Calculated properties

When Ba2O6ScTa [No. 123] is calculated with SevenNet-l3i5 (machine-learned potential), the min. optical phonon freq. at Γ (imag. as negative) is -122.3 1/cm.

We ran SevenNet-0 (machine-learned potential) on Br6K3La [No. 225] and found that its min. optical phonon freq. at Γ (imag. as negative) is -37.13 1/cm.

When CuAu-ordered GaSb0.5As0.5 [No. 115] (-0.5% isotropic strain within the (001) plane) is calculated with DFT (PBE), the min. optical phonon freq. at Γ (imag. as negative) is 58.72 1/cm.

When NiW [No. 166] is calculated with EAM (force field), the min. optical phonon freq. at Γ (imag. as negative) is 101.6 1/cm.